Calculated properties

| formula | space group | theory | formation energy [eV per atom] |
|---|---|---|---|
| Mo$_{3}$TiCN$_{3}$ | No. 221 | DFT (LDA) | -0.78 |
| BeHg4S3Te2 | R3m | DFT (r2SCAN) | -0.18 |